Crystal & Symmetry & Method & Smallest direct gap from eigenvalue self-consistent GW0 [eV] \\
\hline
InGa(BO3)2 & R-3 & evGW0 from r²SCAN & 6.82 \\
Hf2 N2 O1 & P1 & evGW0 from r²SCAN & 3.57 \\
K2 Na6 Rb1 Sb3 & P-3m1 & evGW0 from r²SCAN & 2.12 \\